DFT results

Q: What does r2SCAN meta-GGA give for Cd_Ga–Gaᵢ in gallium(III) nitride (GaN) (q = 0)?
A: The atoms-in-molecules (AIM) charge of one nitrogen atom 3.0 Å from the defect's center is -1.58 e, the atoms-in-molecules (AIM) charge of one nitrogen atom 3.1 Å from the defect's center is -1.57 e, the atoms-in-molecules (AIM) charge of one gallium atom 3.5 Å from the defect's center is 1.30 e, the average Bader charge of 2 N atoms 3.8 Å from the defect center is -1.61 e and the atoms-in-molecules (AIM) charge of one gallium atom 4.3 Å from the defect's center is 1.61 e.

Q: What does r2SCAN on r2SCAN+rVV10 geometries give for an N atom (bonded to 2 C and Zr, and to Si of the surface) of intact adsorbed Zr(NMe2)4 on (2×1)-reconstructed Si(100) surface with each dimer atom capped by one F (adsorbate coverage of 0.85 per nm²) (remark: at best metastable, as a reacted form is lower)?
A: The net Bader charge of the nitrogen atom in the ground state is -1.49 e, the Bader atomic charge q(N) in the core-hole final state, hole charge counted is -1.32 e and the Bader electrons gained by the adsorbate upon core-hole creation (overestimates the charge transfer) is 0.22.

Task: estimate the r2SCAN meta-GGA result for Sc on Si's site in Si2N2O (Cmc21) (charge -1, atom: N with 2 Si at 1.66 Å and 1 Sc at 2.00 Å, 2.0 Å from the defect).
Answer: net Bader charge on N in the ground state -2.18 e and defect-induced change in the Bader charge on nitrogen 0.13 e

Task: estimate the r2SCAN on r2SCAN+rVV10 geometries result for a surface N atom (bonded to 2 Si, and to W of the adsorbate; 0.3 Å below the adsorbate-free surface's top heavy atom; one of 2 alike) beside the adsorbed product of the step WF5* → WF4* + F* (earlier: WF6 dissociates at its bond to F) on clean (0001) surface of β-Si₃N₄ (adsorbate coverage of 0.67 per nm²) (remark: the surface is metastable, as it has a lower form; the product may have lower forms).
Answer: net Bader charge of the nitrogen atom in the ground state -1.91 e and peak-to-peak variation of the initial-state nitrogen 1s shift among like atoms 0.10 eV

Task: estimate the r2SCAN on r2SCAN+rVV10 geometries result for an N atom (in C4H12N2Sn; bonded to 2 C and Sn; one of 2 alike) of the adsorbed product of the step O-H* + O-Sn(NMe2)3* → (O)2Sn(NMe2)2* + HNMe2 (earlier: Sn(NMe2)4 binds at O-H and loses NMe2 as HNMe2) on amorphous InGaZnO₄ with 6.9 OH groups/nm² (adsorbate coverage of 0.86 per nm²) (remark: one small patch, and a learned potential made the glass; the surface is metastable, as it has a lower form; the product may have lower forms).
Answer: net Bader charge of the nitrogen atom in the ground state -1.28 e, Bader atomic charge q(N) in the core-hole final state, hole charge counted -1.18 e, Bader electrons gained by the adsorbate upon core-hole creation (overestimates the charge transfer) 0.20 and peak-to-peak variation of the initial-state nitrogen 1s shift among like atoms 0.27 eV

Task: estimate the r2SCAN meta-GGA result for Si_B–v_N in h-boron nitride (P6₃/mmc, hexagonal) (using measured cell parameters, net charge +2) (remark: the vacancy's electrons may be shared out unevenly).
Answer: average Bader charge of 2 N atoms 3.0 Å from the defect center -2.21 e, average Bader charge of 2 B atoms 3.3 Å from the defect center 2.23 e and atoms-in-molecules (AIM) charge of one boron atom 3.4 Å from the defect's center 2.21 e

Task: estimate the r2SCAN on r2SCAN+rVV10 geometries result for an N atom (in C6H18N3Ti; bonded to 2 C and Ti; one of 3 alike) of the adsorbed product of the step Si-H* + Ti(NMe2)4 → Si-Ti(NMe2)3* + HNMe2 on (2×1)-reconstructed Si₀.₅Ge₀.₅(100) with each dimer atom capped by a single H (adsorbate coverage of 0.82 per nm²) (remark: one random arrangement of the alloy; the product may have lower forms).
Answer: net Bader charge of the nitrogen atom in the ground state -1.25 e, Bader atomic charge q(N) in the core-hole final state, hole charge counted -1.19 e, Bader electrons gained by the adsorbate upon core-hole creation (overestimates the charge transfer) 0.26 and peak-to-peak variation of the initial-state nitrogen 1s shift among like atoms 0.05 eV

Task: estimate the r2SCAN on r2SCAN+rVV10 geometries result for an N atom (in F2N; bonded to 2 F, and to Ge of the surface) of reacted NF3 (split into F2N (on Ge) and F (on Ge)) on (OH + H)/Ge(100)-(2×1) (one pair per dimer, all OH on one side of the row) (adsorbate coverage of 0.78 per nm²) (remark: other products may be lower).
Answer: net Bader charge of the nitrogen atom in the ground state 0.09 e

Task: estimate the r2SCAN on r2SCAN+rVV10 geometries result for an N atom (bonded to 2 C and Sn; one of 2 alike) of intact adsorbed Sn(NMe2)4 on fluorinated m-HfO₂(1̄11) slab with 18.3 F atoms per nm² of surface (adsorbate coverage of 0.76 per nm²) (remark: the surface is metastable, as it has a lower form; a bond of the surface opens).
Answer: net Bader charge of the nitrogen atom in the ground state -1.28 e, Bader atomic charge q(N) in the core-hole final state, hole charge counted -1.19 e, Bader electrons gained by the adsorbate upon core-hole creation (overestimates the charge transfer) 0.09 and peak-to-peak variation of the initial-state nitrogen 1s shift among like atoms 0.19 eV

Q: What does r2SCAN meta-GGA give for Nᵢ in titanium diboride (TiB₂) (P6/mmm, hexagonal) (other low-energy N position, CN = 2 (B), 1.10 Å to the nearest regular B lattice site)?
A: The net Bader charge of nitrogen is -2.10 e and the N Bader volume is 9.1 Å3.

Task: estimate the r2SCAN on r2SCAN+rVV10 geometries result for a surface N atom (bonded to 3 Al, and to Ge of the adsorbate; level with the adsorbate-free surface's top heavy atom) beside reacted GeH4 (split into GeH3 (on N) and H (on Al)) on bare AlN(10-10) (coverage 1.08 per nm²) (remark: other products may be lower).
Answer: net Bader charge of the nitrogen atom in the ground state -2.11 e and Bader atomic charge q(N) in the core-hole final state, hole charge counted -1.62 e